Computed values

Ti2Mn2Ir2AlGe in P-4m2 was studied in DFT-r2SCAN (remark: without LO-TO splitting), where its highest-frequency Γ mode without LO–TO splitting equals 349 cm-1.
An atomically thin sheet of BiSbSe₃ was studied in r²SCAN+rVV10, where its electron affinity (EA) equals 4.87 eV.